DFT results

* alpha-boric oxide (P3121), [0001] axis strained uniaxially by -3%: DFT (PBEsol) strain energy 2.031 meV atom⁻¹, longitudinal stress in uniaxial tension (+) or compression (−) -1.871 GPa
* SiSeS (P4/mbm): DFT (PBEsol) V/N 18 Å³/atom